DFT results

Calculations on gamma-AgMgSb with r2SCAN yield a line resistivity at 8 nm linewidth and 300 K (square cross-section, r2SCAN) of 82.3 μΩ-cm.
With r²SCAN+rVV10, we obtain for KCsCl2 (space group P4/mmm, tetragonal) a heat of formation of -2.28 eV/atom.
Calculations on SrS4O13 (space group P1, triclinic) with HSE06 yield a calculated smallest direct band-gap energy Eg,dir of 7.39 eV.
With r²SCAN, of the electrons alone, at long wavelengths, we obtain for Cd(N3)2 (space group R-3m) an optical index n of 1.860 and a birefringence Δn of 0.706.
With r²SCAN, from the Fermi surface, we obtain for Ru2LaP2 (space group I4/mmm, tetragonal) a direction-averaged plasma frequency of 4.37 eV.
With PBEsol, we obtain for Mg7CaB2 (space group P3m1, trigonal) (wavelength: 633, thickness: 10) a minimum plasma energy over polarizations of 3.54 eV, a plasma frequency anisotropy ωp,mid/ωp,max along the principal axes of 1, a R(633 nm) of 89 %, a plasmonic quality factor −ε1/ε2 at 633 nm of 2.95, a lightness in CIE L*a*b* colour space of 95 and a red–green coordinate a* of 1.
Calculations on SrPd2As2 (space group I4/mmm) with PBEsol yield an electron-phonon resistivity at room temperature along the direction of highest conductivity of 17.85 μΩ-cm, a resistivity anisotropy ρ_max/ρ_min of 2.27, a Ziman resistivity ρe-ph at T = 77 K of 6.07 μΩ-cm, a phonon-limited temperature coefficient of resistivity α (300 K) of 0.34 % per K, an electron momentum relaxation time at room temperature (Drude model) of 7.2 fs and a PBEsol plasma energy of 4.88 eV.
Calculations on HoO4I (space group Pca21, orthorhombic) with r²SCAN+D4 (remark: 4f moments left out) yield a magnetization M of 0.00 μ_B/atom.
With r2SCAN, we obtain for BeBa2Si3 (space group P-6m2, hexagonal) a magnetization M of 0.00 μ_B/atom.
With r2SCAN, we obtain for WPbSr2O6 (space group P21/c, monoclinic) a heat of formation of -2.55 eV/atom.
Calculations on MgAlGe (space group P4/nmm) with r2SCAN yield a V/N of 18.8 A^3/atom.
Experiment gives ZnIn2S4 (layered) an electronic permittivity of 6 (in the basal plane, 300 K, infrared). With r2SCAN, we obtain for rhombohedral ZnIn2S4 (space group R3m) a r2SCAN-calculated ε_inf of 6.83.
Calculations on rocksalt ZrAs with r²SCAN+rVV10 yield a heat of formation of -1.29 eV/atom.
With r²SCAN+rVV10, we obtain for ThBaAsTe (space group R3m, rhombohedral) a hyperbolic window width ΔE of 0.00 eV, a chroma √(a*² + b*²) of 10, a lightness in CIE L*a*b* colour space of 59, a red–green coordinate a* of -9, a b* value of -3 and a minimum plasma energy over polarizations of 2.94 eV.
Calculations on Mg6SbAsN2 (space group Fm-3m) with HSE06 yield a calculated smallest direct band-gap energy Eg,dir of 1.92 eV and a calculated SOC-corrected band gap of 1.73 eV.
Calculations on AcZrO2N (space group Pnma) with r²SCAN+rVV10 yield a V/N of 14.6 A^3/atom.
With r²SCAN+rVV10, we obtain for CdCl2 (space group R-3m, rhombohedral) an ε(0) of 6.4.
With r2SCAN, we obtain for SnLi2GeO4 (space group Cm, monoclinic) a density ρ of 4.59 g/cm³ and a cohesive energy of 4.57 eV/atom.
With r²SCAN+rVV10, we obtain for GaReSi (space group Cmcm, orthorhombic) a magnetization M of 0.00 μ_B/atom.
Calculations on FeSi-type OsSi (space group P213) with r2SCAN yield an electronic dielectric constant of 21.00, a min. optical phonon freq. (Γ point) of 125 cm-1 and a highest Γ-point phonon frequency including LO–TO splitting of 507 cm-1.
Calculations on PTeI (space group R3m, rhombohedral) with HSE06+D3 yield a calculated electronic band gap of 0.90 eV.
Calculations on BiLaS3 (space group Pnma, orthorhombic) with HSE06 yield a calculated electronic band gap of 2.21 eV.
With PBEsol, we obtain for Ag3O2 (space group Immm, orthorhombic) (wavelength: 633, thickness: 10) a b* value of -8, a chroma √(a*² + b*²) of 9, a fraction of incident solar radiation absorbed by a flat surface of 58 %, a daylight transmittance at a film thickness of 10 nm of 47 %, a hyperbolic window width ΔE of 0.00 eV and a difference in %R between polarizations (λ = 633 nm) of 19 points.
Calculations on CsLuCdTe3 (space group Cmcm) with r²SCAN+rVV10 yield a min. optical phonon freq. (Γ point) of 32 cm-1 and a highest Γ-point phonon frequency including LO–TO splitting of 178 cm-1.
With r²SCAN+rVV10, we obtain for Cs2SiP2 (space group Ibam, orthorhombic) an ε(0) of 9.1.
With r2SCAN, we obtain for NbPd2Pt (space group I4/mmm) a fraction of incident solar radiation absorbed by a flat surface of 43 %, a plasmonic quality factor −ε1/ε2 at 633 nm of 0.00, a R(633 nm) of 55 %, a daylight transmittance at a film thickness of 10 nm of 13 %, a difference in %R between polarizations (λ = 633 nm) of 1 points and a plasma frequency anisotropy ωp,mid/ωp,max along the principal axes of 1.
Calculations on PtPd2Li3 (space group P-3m1, trigonal) (pair: Pd Pt) with PET-MAD, in a cluster expansion on structures that the potential relaxed and DFT didn't (remark: not scaled to DFT) yield an antisite concentration at 1000 K from a DFT-scaled cluster expansion of a machine-learned potential of 66.7 % and a DFT-scaled ordering energy (ML potential cluster expansion) of -4 meV atom⁻¹.
Calculations on Na3VO3Se (space group R3c) with r²SCAN+rVV10 yield a density ρ of 3.15 g/cm³, an energy relative to competing phases of -24 meV atom⁻¹ and a cohesive energy of 4.53 eV/atom.
Calculations on Mg4Hf3TiRh8 (space group Pm-3m) with PBEsol yield a V/N of 15.3 A^3/atom.
Calculations on ZnCa2P2 (space group Ibam, orthorhombic) with r2SCAN yield a density ρ of 3.14 g/cm³ and a cohesive energy of 3.60 eV/atom.
Calculations on hexagonal Al2CaO4 with r2SCAN yield a calculated electronic band gap of 4.97 eV.
Calculations on SnLi2O3 (space group C2/c, monoclinic) with r2SCAN yield a V/N of 9.7 A^3/atom.